DFT results

the reaction Rh(C2H4)(Cp)* → Rh(C2H4)* + (Cp)* on Rh(111) by rev-vdW-DF2 (remark: DFT didn't follow the whole path) → Rh-C bond length in the transition state (breaking bond) 2.19 Å, abs(ν_imag) at the TS, rigid slab 63 cm⁻¹, Bader charge on the adsorbate in the transition state (net) -0.20 e, change in forward activation energy on including zero-point energy 0.00 eV